Calculated properties

We ran LDA on NOBr (Pnma) and found that its enthalpy of formation is -0.37 eV/atom.